AgGaP$_{2}$Se$_{4}$S$_{2}$ (C2) / LDA / E$_{mix}$ (ref. AgGaP$_{2}$S$_{6}$ and AgGaP$_{2}$Se$_{6}$, both C2) 3.070 meV/atom